* (benzene)(1,3-cyclohexadiene)ruthenium adsorbed on α-cristobalite SiO2(101) with 2.4 OSiMe3 and 2.4 OH per nm², coverage 0.61 per nm², intact: r2SCAN+rVV10 (remark: one of several forms of this termination) shortest intermolecular-type (nonbonded) H···H distance, adsorbed species to surface 2.16 Å, largest Δr(Ru–C) upon adsorption -0.033 Å, largest Δd(C-C) on adsorption -0.014 Å
* the reaction Ru(tmm)(CO)3* + O* → Ru(tmm)(CO)2* + CO2* on Ru(10-11), tmm: trimethylenemethane: harmonic transition-state theory on RPBE//rev-vdW-DF2 (remark: only an estimate, as no saddle converged) lg(kf/s⁻¹) at 200 °C, site-normalised, unit coverages -6.5, lg(kf/s⁻¹) at 300 °C, site-normalised, unit coverages -3.0, lg(kf/s⁻¹) at 400 °C, site-normalised, unit coverages -0.6, log10 of the backward rate constant in site⁻¹ s⁻¹ at 300 °C and unit coverages 2.9
* amorphous InGaZnO4 of low density (4.75 g/cm³), O atom (bonded to 2 In, 1 Ga and 1 Zn; 3.10 Å from the defect) at an O vacancy holding one H (charge -1; as H on metal; the missing O was bonded to 1 In, 1 Ga and 2 Zn; nearest metals Zn at 1.7 Å, Ga at 2.0 Å, Zn at 2.3 Å, In at 2.5 Å and Zn at 3.2 Å): r2SCAN (remark: such values missed their lab check; a learned potential made the glass; it may ionize in a larger cell; metals trap two of the electrons, and in HSE06 such forms are almost never as stable as charge +1) C_Q (e²qQ/h) of ¹⁷O -2.62 MHz, quadrupolar asymmetry parameter ηQ 0.55
* amorphous HfO2 with 6.7 F per nm², reaction HfCl2* + 2 F* → Hf vacancy + HfF2Cl2(g) at a top Hf atom (originally bonded to 5 F and 1 O), 1.19 nm² cell: ωB97M-V//r2SCAN+rVV10 (remark: not checked against measurements; a state may be metastable; one patch of a glass that a learned potential made; the surface is metastable, as it has a lower form) desorption energy of the volatile etch product 4.49 eV
* GeSi3 in P-4m2, Pd_{Si} defect, an ordered alloy, on the 1c site with 4 Si neighbours at a mean 2.36 Å: DD-RSH-CAM (remark: less sure for a partly filled d or f shell; this method missed its lab check) (+/0) donor level above the valence band 0.20 eV, (+/0) donor level below the conduction band 0.69 eV, (0/−) acceptor level above the valence band 0.67 eV, (0/−) acceptor level below the conduction band 0.22 eV
* reaction Mo(C6H6)* → Mo(cyclo[CCHCHCHCHCH])* + H* on Mo(321): r2SCAN+rVV10//rev-vdW-DF2 (remark: this method puts whole depositions too far uphill) reaction energy with each species adsorbed separately -0.45 eV
* Si in Fd-3m, (111) ISF, with 2×10²⁰ free holes per cm³: PBEsol on r2SCAN geometries (remark: not checked against measurements) planar fault energy 31.2 mJ/m²
* clean RuAl(110), surface Al atom (bonded to 6 Ru and 3 Al, and to O of the adsorbate; level with the adsorbate-free surface's top heavy atom) beside reacted HCOOH (split into CHO2 (on Al and Ru) and H (on Ru)), coverage 1.00 per nm²: RPBE ΔSCF on r2SCAN+rVV10 geometries (remark: its lab check passed, but had no case like this; other products may be lower) aluminum 2p3/2 core-electron binding energy shift (ΔCEBE) from the same level in the substrate 0.69 eV